DFT results

We ran DFT-LDA on rhombohedral ordered GeSe0.5Te0.5 in R3m (+1.5% uniaxial deformation along [1-100]) (remark: without LO-TO splitting) and found that its ω_max(Γ) is 210 cm-1.
We ran GGA-PBEsol on triclinic GaPSSe3 in P1 and found that its calculated band gap is 1.31 eV.
When tetragonal IrPt4 in I4/m is calculated with SevenNet-l3i5 (machine-learned potential), the average volume per atom is 15.4 Å³ per atom.
When tetragonal NaBaSF in P4/nmm is calculated with optB88-vdW, the electron effective mass is 0.38 m0.
When trigonal SnGe5Se5Te in P3m1 (under 0.5 GPa) is calculated with r²SCAN (remark: without LO-TO splitting), the ω_max(Γ) is 206 cm-1.
When rhombohedral MgTl2Se4 in R-3m is calculated with DFT-LDA, the average volume per atom is 27.7 Å³ per atom.
We ran HSE12s on Si2S3O in C2 (+3% biaxial strain in the (010) plane) and found that its average volume per atom is 21.7 Å³ per atom.
We ran r2SCAN+SOC on tetragonal Li2BaTiO4 in I-42m and found that its average volume per atom is 13.3 Å³ per atom.
We ran DD-RSH-CAM on tetragonal Cs2ZrBr5I in I4mm ((100)-plane biaxial strain: +1.6%, cell clamped out of plane) and found that its calculated band gap is 4.83 eV.
When tetragonal Nb2In in I4/mmm is calculated with SevenNet-0 (machine-learned potential), the modulus of rigidity (Hill average) is 27.15 GPa, the Young's modulus (Voigt–Reuss–Hill average) is 75.88 GPa, the elastic stiffness coefficient c11 is 135.6 GPa, the elastic stiffness coefficient c12 is 114.2 GPa, the elastic stiffness coefficient c13 is 111.6 GPa and the elastic stiffness coefficient c33 is 166.3 GPa.
We ran Tersoff (force field) on tetragonal ordered Ge0.25Si0.75 in P-4m2 (+2.4% uniaxial deformation along [100]) and found that its average volume per atom is 20.9 Å³ per atom.
We ran PET-OMat-S (machine-learned potential) on monoclinic TaSi4C5 in Cm and found that its modulus of rigidity (Hill average) is 47.68 GPa, its Young's modulus (Voigt–Reuss–Hill average) is 129.8 GPa, its Hill-averaged Poisson ratio is 0.361, its polycrystalline longitudinal elastic wave velocity v_l is 6.458 km s⁻¹, its aggregate shear-wave velocity V_S is 3.012 km s⁻¹ and its Debye temperature derived from elastic moduli is 451.8 K.
We ran PET-MAD-S 1.6 (machine-learned potential) on Cd2HgZnSe4 in R3m and found that its lowest zone-center optical phonon frequency (negative if imaginary) is 22.25 cm-1, its lattice thermal conductivity at room temperature, averaged over x, y and z is 1.065 W/(m·K), its phonon thermal conductivity κ_ph in the plane normal to c at room temperature is 1.345 W/(m·K), its c-axis κ_lat at room temperature is 0.504 W/(m·K) and its mean phonon thermal conductivity κ_ph at room temperature, excluding phonon-isotope scattering is 1.074 W/(m·K).
We ran TASK on CsCaSb in P4/nmm and found that its hole effective mass m_h* harmonically averaged over directions is 3.015 m0.
When cubic TiCu2Al in Fm-3m (biaxial ε_∥ = -1.6%, (001) plane) is calculated with HISS (remark: without LO-TO splitting), the ω_max(Γ) is 313 cm-1.
We ran MACE-MPA-0 (machine-learned potential) on cubic Zn6ZrO8 in Fm-3m and found that its average volume per atom is 11.3 Å³ per atom.